Simulation summary

When AgYO2 in R-3m, no. 166 is calculated with r2SCAN, the ΔH_f is -2.48 eV/atom.
When the (10-11) surface of Ti2MnFe3 in P63/mmc is calculated with r2SCAN, the γ_surf is 2.61 J/m².
We ran HSE06 on Na4WO5 in P-1 and found that its calculated electronic band gap is 5.04 eV.
We ran r²SCAN+rVV10 on chalcopyrite magnesium silicon arsenide and found that its density is 3.62 g cm⁻³, its decomposition energy (negative if stable) is -21 meV/atom and its atomisation energy per atom is 3.60 eV/atom.